wurtzite GaN with 33.3% In on the cation sublattice, film orientation (0001), -2% biaxial strain, single quasi-random Ga32In16N48 supercell, mono-domain by r²SCAN+rVV10 -> clamped-ion e33 -0.91 C/m², e33 − e33^(0), with e33^(0) the clamped-ion term 1.64 C/m², clamped-ion elastic constant C33 438 GPa
the transition state in the aqueous oxidation of the Si-Si bond of SiH-Si at a corner of a ten-atom cage cut from silicon and capped with H, as on a (111) face (a cluster model of silicon) by peracetic acid, 3 further explicit waters, etchant at 1 mol/L, one-step oxidation; at this point: 2 Si-O bonds form, Si-Si breaks, O-O breaks and H transfer by ωB97M-V/SMD//B3LYP-D4 -> Si(central)–Si(leaving) Wiberg index 0.73, charge of the central Si in Knizia's intrinsic atomic orbital scheme 0.01 e, partial charge on the leaving silicon from intrinsic atomic orbital analysis 0.57 e, WBI of the forming Si–O bond 0.15
SiHF2 adsorbate on NbSi2(10-12), Si-terminated by rev-vdW-DF2 -> net adsorbate charge (Bader partitioning of the electron density) -0.52 e, work function change upon adsorption at one adsorbate per 1.53 nm² 0.27 eV, highest harmonic vibrational frequency of the adsorbate 1486 1/cm
Cu (Fm-3m), tin impurity atom on the (111) facet, unreconstructed (332) vicinal face, close-packed B ledges with triangular microfacets, 11.7 Å terraces, Sn(ad) in an hcp hollow on the terrace, one per 7.6 Å of ledge by PBEsol (remark: converged only to about 0.04 eV) -> work function change relative to the clean surface -0.14 eV
pre-reaction complex for the gas-phase abstraction reaction ScCl3 + CH3 → ScCl2 + CH3Cl, 2S+1 = 2 by PBE0-D3(BJ)//ωB97X-D3(BJ) (remark: not checked against measurements) -> ΔH_298 with respect to the isolated reactants -53.9 kJ mol⁻¹
the reaction cyclo[C(CH(CH3)2)CH2CH2CH(CH3)CHCH]* → cyclo[C(CH(CH3)2)CH2CH2C(CH3)CHCH]* + H* on Ru(10-11) by optB88-vdW//rev-vdW-DF2 (remark: the same calculation in rev-vdW-DF2 missed its lab check) -> activation barrier relative to the adsorbed reactant 0.17 eV
gas-phase DEA reaction NbOCl3 + e⁻ → NbOCl2⁻ + Cl by ωB97M-V//ωB97X-D3(BJ) (remark: not checked against measurements; a ground state's spin is unsure) -> reaction threshold energy from thermochemistry at 0 K 2.23 eV
Mo(110), with half a layer of O in threefold hollows (2×1), etch step *Mo + *OH + HF(g) → *Mo-F + H2O(g) (HF turning OH into H2O; once the site has reacted with 1 HF), 1.12 nm² surface cell by rev-vdW-DF2//r²SCAN+rVV10 (remark: not checked against measurements) -> pre-reaction adsorption energy, negative for a bound state -0.54 eV, overall reaction energy, separated reactants to separated products 0.46 eV, ΔE_rxn (separated reactants → separated products, most favourable site found) 0.12 eV, reaction energy with products still adsorbed, relative to the separated reactants -0.22 eV
Ge (Fd-3m), uniaxial strain εzz, z ⊥ (100), εxx = εyy = εxy = 0 by r2SCAN -> σ_true (tension, ε = 36%) 18.0 GPa, σ_true (tension, ε = 39%) 17.7 GPa
the reaction Al(N(CH3)2)2* → Al(N(CH3)2)* + N(CH3)2* on Al/Ni-terminated NiAl(110) by RPBE//rev-vdW-DF2 (remark: this method puts whole depositions too far uphill) -> reaction energy for separately adsorbed reactants and products 0.53 eV
amorphous HfO2 film surface with an areal OH density of 6.7/nm², reaction [C5H7O2]* + Hf(OtBu)4 → OtBu* + [C5H7O2]Hf(OtBu)3* (Hf(OtBu)4 = tetrakis(tert-butoxo)hafnium) at a full inhibitor layer of acetylacetone (enol) (bound by Hacac + OH* → C5H7O2* + H2O; 3.3 per nm²), lateral cell area 1.19 nm², under 10 Pa of gas by transition-state theory on optB88-vdW//r²SCAN+rVV10 (remark: not checked against measurements; a higher saddle may lie on the way; a product has no bond to the surface, and might desorb; an unconfirmed saddle; one patch of a glass that a learned potential made; with estimated vibrations) -> log10 of the rate constant of the reverse reaction in s⁻¹ at 250 °C -19.0
isolated system of one neutral silicon atom and one neutral krypton atom, lowest state identified, atoms colliding head-on, vs. initial relative kinetic energy by scalar-relativistic Hartree-Fock (remark: not checked against measurements) -> r_min at 1 eV 2.352 Å, r_min at 3 eV 1.996 Å, r_min at 10 eV 1.645 Å, r_min at 30 eV 1.349 Å, r_min at 100 eV 1.023 Å, r_min at 300 eV 0.738 Å